DFT results

| compound | symmetry | system | theory | remark | volume [Å³ per atom] |
|---|---|---|---|---|---|
| ordered CdS0.75Se0.25 | No. 38 | - | Stillinger-Weber (force field) | - | 25.5 |
| LaZn2S3 | No. 164 | - | PET-OMat-S (machine-learned potential) | doubtful: it relaxed to a cell whose proportions differ from the given one's by over 8% | 21.3 |
| GaSnCsF6 | No. 1 | uniaxial strain ∥ [001]: -3.6% | PET-MAD-S 1.6+D3(BJ) (machine-learned potential) | - | 17.3 |
| PdNi3Pt4Si4 | No. 121 | - | GGA-PBEsol | - | 13.0 |